Simulation summary

| Compound | Case | Functional | Remark | Result |
|---|---|---|---|---|
| solid Cu(hfac)2 | molecular solid, P-1, 1 f.u. per primitive cell | rev-vdW-DF2 | this method missed its lab check on differences between like compounds | zero-point energy difference (gas − solid) -3.3 kJ/mol |
| bare Mo(110) | 1,3-diisopropylimidazol-2-ylidene adsorbed, 1.12 nm² cell, gas at 10 Pa | transition-state theory on r2SCAN+rVV10 | - | common logarithm of the fraction of sites occupied by the intact molecule at equilibrium at 250 °C, disregarding reactions 0.0 |
| interstitial F in amorphous In-Zn oxide (In:Zn = 2:1) | at a site where it rests at charge -1 as a fluoride ion, with F bonded to In at 2.15 Å, In at 2.29 Å, Fermi level at the conduction band minimum, against ½F2 | r2SCAN meta-GGA | a learned potential made the glass; not checked against measurements; one site in one model | formation energy of the defect in the -1 charge state -3.25 eV |
| the product complex of the gas-phase protolysis Ir(CH2CHCH2)(CO)3 + HI → IrI(CO)3 + CH3CHCH2 | singlet | r2SCAN-D4//ωB97X-D3(BJ) | not checked against measurements | enthalpy relative to the separated reactants at 298 K -122.8 kJ/mol |
| the aqueous equilibrium [TeOF(OH)4]⁻ + HF ⇌ [TeOF2(OH)3]⁻ + H2O | - | r2SCAN-D4/SMD//B3LYP-D4 with no outer waters | not checked against measurements, and ωB97M-V/SMD's mean absolute error on binding constants is 8.1 log units | base-10 logarithm of the equilibrium constant at 25 °C 5.3 |
| a-InGaZnO (In:Ga:Zn = 1:1:4) | Zn atom (bonded to 4 O; 2.43 Å from the defect) at an O vacancy holding one H (charge -1; as H on metal; the missing O was bonded to 1 In, 1 Ga and 2 Zn; nearest metals Zn at 1.6 Å, In at 1.6 Å, Zn at 2.1 Å, Zn at 2.4 Å and Ga at 2.9 Å) | r2SCAN meta-GGA | such values missed their lab check; a learned potential made the glass; it may ionize in a larger cell; metals trap two of the electrons, and in HSE06 such forms are almost never as stable as charge +1 | ⁶⁷Zn quadrupole coupling C_Q (eQV_zz/h) 31.5 MHz; quadrupolar asymmetry parameter η_Q 0.55 |
| gaseous VO(OH)⁺ | doublet, cation of: hydroxooxovanadium | ωB97X-D3(BJ) | - | stockholder (Hirshfeld) charge on V 1.18 e; Hirshfeld (stockholder) charge of the terminal O directly attached to the central V -0.17 e; sum of Hirshfeld atomic charges over the OH ligand -0.01 e; Hirshfeld spin on V 1.03; Hirshfeld spin population ρ_spin of the single-atom O substituent on the central V -0.09; integrated spin density on the OH ligand (Hirshfeld partitioning) 0.05 |
| gas-phase reaction HfCl4 + Si(CH3)(OSiH3)3 → Hf(CH3)Cl3 + SiCl(OSiH3)3 | second reactant: a molecular model of a methyl; surface modeled: a low-k organosilicate | ωB97X-D3(BJ) | - | molar reaction entropy Δ_rS at T = 298 K and p = 1 bar 43.2 J/(mol K); zero-point energy difference (products minus reactants) -6.6 kJ/mol |
| the gas-phase reaction Se(OiPr)2 + H2O → Se(OH)(OiPr) + iPrOH | - | transition-state theory on PBE0-D3(BJ) | not checked against measurements; the barrier from the reactants' complex may be much higher | log10 of the rate per molecule in s⁻¹ at a co-reactant partial pressure of 100 Pa and 200 °C -10.3; log10 of the rate per molecule in s⁻¹ at a co-reactant partial pressure of 100 Pa and 300 °C -8.1; log10 of the rate per molecule in s⁻¹ at a co-reactant partial pressure of 100 Pa and 400 °C -6.6 |
| gas-phase ion-pair formation e⁻ + Mn(MeCp)(CO)2 → Mn(CO)2⁺ + MeCp⁻ + e⁻ | - | r2SCAN-D4//ωB97X-D3(BJ) | not checked against measurements; a ground state's spin is unsure | 0 K thermochemical threshold energy 9.18 eV |
| anion dissociation (NbFCl⁻ → NbCl + F⁻, gas phase) | - | ωB97M-V//ωB97X-D3(BJ) | not checked against measurements; a ground state's spin is unsure | 0 K dissociation energy 4.36 eV |
| the gas-phase dissociative electron attachment e⁻ + HfCl4(py) → HfCl4⁻ + pyridine | py: pyridine | r2SCAN-D4//ωB97X-D3(BJ) | not checked against measurements | 0 K thermochemical threshold energy -0.15 eV |
| CH3CH(CH3)O adsorbed on Al-terminated γ-TiAl(110) | - | RPBE//rev-vdW-DF2 | the same calculation in rev-vdW-DF2 missed its lab check | reaction energy to form it from the gases CH4, H2O and H2 1.84 eV |
| gas-phase electron–B(O)H collision process yielding the BO⁺ fragment ion, a neutral H atom and 2 free electrons | - | CCSD(T)//ωB97X-D3(BJ) | not checked against measurements | 0 K thermochemical threshold energy 17.76 eV |
| step-and-terrace 4H-SiC(000-1) surface, H-covered, with a step height of one bilayer | reaction SiH3(g) + H* → SiH4(g) (abstraction by a radical) at a surface Si atom at a step's edge, 2.62 nm² simulation cell | HSE06-D3(BJ)//r2SCAN+rVV10 | not checked against measurements | pre-reaction adsorption energy, negative when bound -0.35 eV; E(separated products) − E(separated reactants) -0.06 eV; ΔE_rxn from the separated reactants to the adsorbed products, prior to desorption -0.36 eV; E_des (product) 0.30 eV |
| wurtzite-type GaN doped with beryllium on 2.08% of the cation sites and oxygen on 2.08% of the anion sites | cell and ions relaxed to zero stress, single Ga47BeN47O SQS cell | HSE06 hybrid DFT | not checked against measurements | a 3.180 Å; cell length c 5.164 Å |